Calculations on the (11-20) surface of TiNbMo (P3m1) (8.9 Å film) with HSE03+SOC yield a theoretical bandgap energy of 0.00 eV.